DFT results

When a neutral oxygen vacancy (next to 2 Mg and 4 Zn) in ordered Mg₀.₅Zn₀.₅O [P4/mmm, #123] (32-atom supercell, elemental reference states) is calculated with MACE-MPA-0 (machine-learned potential), the defect formation energy is 5.27 eV.
We ran LDA on a neutral selenium vacancy in TiZrS₂Se₂ [P3̄m1, #164] (24-atom supercell, elemental reference states) (remark: doubtful: it includes the strain energy of another functional's geometry) and found that its defect formation energy is 2.60 eV.
We ran PBE on a neutral germanium vacancy (site 1 of 2) in ordered Ge₀.₇₅Si₀.₂₅O₂ [P2/m, #10] (48-atom supercell, elemental reference states) and found that its defect formation energy is 10.89 eV.
We ran PBE+D3(BJ) on a neutral Br vacancy in BeBr2 [Ibam] (30-atom cell, Be-rich) and found that its defect formation energy is 2.17 eV.
We ran r2SCAN+D3(BJ)-ATM on a neutral tin vacancy in ordered Sn₀.₅Si₀.₅O₂ [C222₁, #20] (24-atom supercell, elemental reference states) and found that its defect formation energy is 11.32 eV.
When a neutral phosphorus-on-aluminum antisite in AlIn₂P₃ [P3m1, #156] (24-atom supercell, elemental reference states) is calculated with vdW-DF-C09, the defect formation energy is 2.61 eV.
We ran PBEsol on a neutral Pt interstitial in fluorite-type PtAl2 [Fm-3m] (48-atom cell, Al-rich) and found that its defect formation energy is 1.07 eV.
We ran PBE on a neutral C vacancy in rock-salt ZrC [Fm-3m] (32-atom cell, Zr-rich) and found that its defect formation energy is -0.74 eV.
When a neutral sulfur vacancy (site 5 of 7) in NbTa₃S₇Se [P3m1, #156] (36-atom supercell, elemental reference states) is calculated with r2SCAN+D3(BJ), the defect formation energy is 2.82 eV.
When neutral oxygen at an interstitial site in ordered InP₀.₇₅As₀.₂₅ [R3̄m, #166] (32-atom supercell, elemental reference states) is calculated with PBEsol, the defect formation energy is -1.96 eV.
We ran PBE on a neutral Ti-on-Sn antisite in Ti4Mo2AlSn [R-3m] (32-atom cell, from the pure elements) and found that its defect formation energy is 1.18 eV.
We ran LDA on a neutral Te vacancy (site 2 of 3) in Ga8Te3Se3S2 [Pm] (32-atom cell, from the pure elements) (remark: doubtful: it includes the strain energy of another functional's geometry) and found that its defect formation energy is 2.41 eV.
We ran LDA on a neutral yttrium-on-scandium antisite in In₂ScYN₄ [P4/mmm, #123] (32-atom supercell, elemental reference states) (remark: doubtful: it includes the strain energy of another functional's geometry) and found that its defect formation energy is 0.18 eV.
When a neutral aluminum vacancy (site 2 of 3) in Al₅InSb₆ [C222, #21] (24-atom supercell, elemental reference states) is calculated with PBEsol, the defect formation energy is 2.41 eV.
When a neutral cesium vacancy in NaCl-type CsCl (in the cesium-rich limit, using a cell of 32 atoms) is calculated with RPBE (remark: doubtful: it includes the strain energy of another functional's geometry), the defect formation energy is 4.82 eV.
We ran PBEsol on a neutral oxygen vacancy (site 8 of 8) in Ti₂WNbO₈ [Cm, #8] (36-atom supercell, elemental reference states) and found that its defect formation energy is 4.77 eV.
When a neutral bromine vacancy (site 3 of 3) in a sheet of In₂Bi₂As₃Br₃ (20-atom supercell, elemental reference states) is calculated with r²SCAN (remark: doubtful: it includes the strain energy of another functional's geometry), the defect formation energy is 1.68 eV.
When a neutral Li interstitial in chalcopyrite CuGaTe2 [I-42d] (32-atom cell, from the pure elements) is calculated with PW91 (remark: doubtful: it includes the strain energy of another functional's geometry), the defect formation energy is -0.26 eV.
When a neutral germanium vacancy in α-GeSe [Pnma, #62] (in the selenium-rich limit, using a cell of 32 atoms) is calculated with rev-vdW-DF2, the defect formation energy is 0.99 eV.
When neutral copper at an interstitial site in ZB InP (in the phosphorus-rich limit, using a cell of 32 atoms) is calculated with PET-OMat-S (machine-learned potential), the defect formation energy is 1.12 eV.
We ran PBE on neutral hydrogen at an interstitial site in Cs₂Se [Pnma, #62] (in the cesium-rich limit, using a cell of 24 atoms) (remark: doubtful: it includes the strain energy of another functional's geometry) and found that its defect formation energy is 1.58 eV.
When a neutral Hf-on-Zr antisite in HfTiZr2O8 [I-42m] (48-atom cell, from the pure elements) is calculated with BLYP (remark: doubtful: it includes the strain energy of another functional's geometry), the defect formation energy is -0.22 eV.
When a neutral antimony-on-aluminum antisite in ordered In₀.₅Al₀.₅Sb [P4̄m2, #115] (32-atom supercell, elemental reference states) is calculated with PBEsol, the defect formation energy is 1.60 eV.
When a neutral lithium-on-manganese antisite in MnLi₂Cl₄ [Fmmm, #69] (28-atom supercell, elemental reference states) is calculated with revPBE (remark: doubtful: it includes the strain energy of another functional's geometry), the defect formation energy is -0.32 eV.
When a neutral As vacancy in MgCuAs [P4/nmm] (24-atom cell, from the pure elements) is calculated with PBE, the defect formation energy is 1.87 eV.
When a neutral tantalum vacancy in NbTaO₅ [Pmc2₁, #26] (28-atom supercell, elemental reference states) is calculated with PET-OMat-S (machine-learned potential), the defect formation energy is 17.60 eV.
When a neutral tantalum vacancy in Al₆TaTi [Cmmm, #65] (32-atom supercell, elemental reference states) is calculated with LDA, the defect formation energy is 2.22 eV.
When a neutral zinc-on-cadmium antisite (site 3 of 3) in Zn₃Cd₃S₅Se [P3m1, #156] (36-atom supercell, elemental reference states) is calculated with PBE (remark: doubtful: it includes the strain energy of another functional's geometry), the defect formation energy is -0.60 eV.
We ran SevenNet-l3i5 (machine-learned potential) on a neutral sulfur vacancy in ReSTe [I4̄m2, #119] (24-atom supercell, elemental reference states) and found that its defect formation energy is 2.23 eV.
We ran PET-OMat-S (machine-learned potential) on a neutral silicon vacancy (site 2 of 4) in ordered Ge₀.₂Si₀.₈ [Imma, #74] (in the germanium-rich limit, using a cell of 30 atoms) and found that its defect formation energy is 3.14 eV.
When a neutral oxygen vacancy in α-SnO [P4/nmm, #129] (-0.75% biaxial (001) strain, 32-atom supercell, O-rich conditions) is calculated with PBE+D3(BJ), the defect formation energy is 3.82 eV.
When a neutral zirconium vacancy in cubic Laves phase W₂Zr (in the tungsten-rich limit, using a cell of 24 atoms) is calculated with MACE-MPA-0 (machine-learned potential), the defect formation energy is 4.83 eV.